Computed values

crystal & case & method & remark & binding energy offset of the hafnium 4f7/2 photoemission peak from the substrate's own peak [eV] \\
\hline
fluorinated m-HfO$_{2}$(001) with 7.6 bridging F/nm² & surface Hf atom (bonded to 4 O and 2 F, and to Cl of the adsorbate; 1.0 Å below the adsorbate-free surface's top heavy atom) beside intact adsorbed BCl3, coverage = 0.95/nm2 & PBEsol ΔSCF on r2SCAN+rVV10 geometries & its lab check passed, but had no case like this; one of several forms of this termination; the surface is metastable, as it has a lower form; partly dissociated, with a bond stretched by over 18%; less sure for a transition metal in a compound & 0.46 \\